Computed values

formula; space group; case; functional; remark; result
cobalt (0001) bearing a complete H adlayer in the fcc positions; -; "surface Co atom (bonded to 12 Co; 2.0 Å below the surface's top heavy atom; one of 16 alike)"; r²SCAN on r²SCAN+rVV10 geometries; -; "Bader charge of Co (ground state) 0.03 e; Bader charge of Co (with the core hole, counting its charge) -0.09 e; local spin moment of Co (ground state) 1.88 μB; local spin moment of Co (with the core hole) 0.46 μB"
structural model 3 of SiO2 on (001)-oriented Si; -; "Si atom (bonded to 2 O at 1.64 to 1.92 Å and 2 Si at 2.35 to 2.38 Å; 4.1 Å from the defect's centre; 0.9 Å into the Si from the interface) at a Si vacancy (charge 0; 0.6 Å into the Si from the interface) in a stack"; HSE; "one small model of the interface; includes a wider rearrangement of the stack; atoms move off their sites"; intrinsic-atomic-orbital (IAO) charge of Si (ground state) 0.89 e
a-InGaZnO4 obtained at a quenching rate of 3 K ps⁻¹; -; O atom (bonded to 2 In, 1 Ga and 1 Zn at 1.90 to 2.19 Å), pristine, quenched model 3; HSE06 on r²SCAN geometries; "such values missed their lab check; a learned potential made the glass; the sign means little, as η is near 1"; quadrupole coupling C_Q of ¹⁷O -2.26 MHz
clean (110) surface of molybdenum; -; full inhibitor layer of butyltrihydroxysilane (bound by Si(nBu)(OH)3 → SiC4H11O3* + ½ H2), in-plane cell area 1.54 nm², areal density of 5.2 molecules/nm²; r²SCAN+rVV10; "its electronic state is in doubt; some protons have moved"; "fraction of the surface covered by the molecules' van der Waals spheres 1; diameter of the widest opening 0.0 Å; mean height of the molecules' top atoms above the surface 8.9 Å"
Y3Os; Pnma; r2SCAN-optimized geometry with lattice parameters c < a < b; r²SCAN; -; "product ρλ of resistivity and mean free path (constant mean free path, along a) 35.0 ×10⁻¹⁶ Ω m²; product ρλ of resistivity and mean free path (constant mean free path, along b) 32.5 ×10⁻¹⁶ Ω m²; product ρλ of resistivity and mean free path (constant mean free path, along c) 30.1 ×10⁻¹⁶ Ω m²; product ρλ of resistivity and mean free path (constant mean free path, from the conductivity's mean over directions) 32.4 ×10⁻¹⁶ Ω m²"
gas-phase dissociative electron attachment e⁻ + SiF(NMe2)3 → SiF(NMe2)2 + NMe2⁻; -; -; B2GP-PLYP-D3(BJ)//ωB97X-D3(BJ); not checked against measurements; thermochemical threshold energy at 0 K 3.86 eV
the intermediate in the aqueous cleavage of the Si-N bond of Si(NH2)2-NH in the ring Si(NH2)2NH(SiH2NH) (a cluster model of silicon nitride) by OH⁻; -; "3 further explicit waters, etchant at 1 mol/L, associative path; at this point: adduct"; ωB97M-V/SMD//B3LYP-D4; -; "Si-N Wiberg bond order (bond to the leaving group) 0.70; intrinsic atomic orbital charge on the central Si 1.70 e; intrinsic atomic orbital charge on the leaving N -1.19 e; Si-O Wiberg bond order (new bond) 0.55"
an In dangling bond (backed by two P and one O) with added H near the interface of Al2O3 on In-terminated InP(001); -; 0.4 Å into the InP from interface 1, the upper cation-terminated (001) face of InP against Al2O3; HSE; "one site in one model; includes a wider rearrangement of the stack; a lower structure may be missing; not checked against measurements"; "binding energy (positive if bound) relative to a free H atom (Fermi level at the VBM of InP) 1.45 eV; binding energy (positive if bound) relative to a free H atom (Fermi level at mid-gap of InP) 2.11 eV"
reaction NH* → H* + N* on Mo/Si-terminated tetragonal MoSi2(110); -; -; harmonic transition-state theory on r²SCAN+rVV10//rev-vdW-DF2; the same calculation in rev-vdW-DF2 missed its lab check on barriers; "log10 of the forward rate constant in s⁻¹ (200 °C) -0.8; log10 of the forward rate constant in s⁻¹ (300 °C) 1.6; log10 of the forward rate constant in s⁻¹ (400 °C) 3.3; log10 of the backward rate constant in s⁻¹ (300 °C, per site at unit coverages) 1.1"
zinc blende GeSi; F-43m; Ni incorporated on the Si sublattice (Ni_Si); G0W0@r²SCAN + r²SCAN relaxation energies; "less sure for a partly filled d or f shell; not converged with the cell's size; not checked against measurements"; transition level above valence band (0/-1) 0.66 eV
a free-standing (001) film of 4 cation layers cut from tetragonal (P42/nmc) Hf0.5Zr0.5O2; -; indexed on a 3.6 × 3.6 × 5.2 Å cell, Hf and Zr in alternate planes, bare; r²SCAN+rVV10; "the same calculation in HSE06 missed its lab check; it may have no barrier to the lower form; only metastable; the k-mesh can miss a band edge"; ionisation energy (from the bulk band edge, mean of both faces) 8.08 eV
Sn(NMe2)4 adsorbed on amorphous SiO2 with 4.1 Si-CH3 per nm²; -; coverage 0.69 per nm², intact; r²SCAN+rVV10; one small patch, and a learned potential made the glass; "net Bader charge on the adsorbate 0.03 e; vacuum level shift on adsorption 0.04 eV"
Ir_i in amorphous Ru50Ti50; -; geometry-optimized from the largest cavities, site average; r²SCAN; a learned potential made the glass; "Bader charge of Ir (at rest) -1.49 e; Bader volume of Ir (at rest) 20.9 Å³; magnetic moment of Ir (at rest) 0.0 μB; distance from Ir to its nearest atom (at rest) 2.44 Å"
45.0° [110] (-2 2 7)/(-5 5 3) asymmetric tilt grain boundary in CsCl-type RuAl; -; -; GGA-PBEsol; "not checked against measurements; a lower structure may exist"; grain boundary energy 1.81 J/m²
tetragonal-phase (P4mm) KNbO3(001) with IrO2-terminated SrIrO3(001) top and bottom contacts shorted together; -; single-domain KO-terminated slab, 17 cation layers thick, cubic perovskite SrIrO3 constrained to the slab's in-plane lattice, abrupt contacts; RPBE on r²SCAN+rVV10 geometries; "the same calculation in r2SCAN+rVV10 missed its lab check; sensitive to spin; a band edge may be pinned at the Fermi level; includes any change in the interface's bonding"; change in the electron barrier on polarization switching (pointing away from the electrode minus toward it) 0.85 eV
reaction SiH2Br* → SiH2* + Br* on Si-terminated ZrSi2(021) (axes c < a < b); -; -; harmonic transition-state theory on RPBE//rev-vdW-DF2; -; "log10 of the forward rate constant in s⁻¹ (200 °C) 6.4; log10 of the forward rate constant in s⁻¹ (300 °C) 7.5; log10 of the forward rate constant in s⁻¹ (400 °C) 8.3; log10 of the backward rate constant in s⁻¹ (300 °C, per site at unit coverages) 3.2"